DFT results

## monoclinic Mn2Nb2NiO8 (space group C2/c, monoclinic)
r²SCAN results
magnetic moment: 0.00 μB/atom

## FeAg3 (space group Pm-3m), on the lattice of AlAg3
GGA-PBE results
magnetic moment: 0.74 μB/atom